Simulation summary

Task: estimate the DFT (r2SCAN) result for Ba₂MnH₇ (#8) (at the lattice parameters of Ba₂ReH₇) (remark: without LO-TO splitting).
Answer: highest zone-center phonon frequency 1810 cm-1

Task: estimate the PET-OMAD-S (machine-learned potential) result for Ta9Sn2Pb (C2/m) (-1.2% biaxial strain in the (100) plane) (remark: without LO-TO splitting).
Answer: highest zone-center phonon frequency 210 cm-1

Task: estimate the DFT (PBEsol) result for La₄Rh₄PbSi₃ (#107) (at the lattice parameters of Y₄Rh₄PbSi₃) (remark: without LO-TO splitting).
Answer: highest zone-center phonon frequency 363 cm-1

Task: estimate the DFT (r2SCAN) result for Cr₆N (#162) (remark: without LO-TO splitting).
Answer: highest zone-center phonon frequency 666 cm-1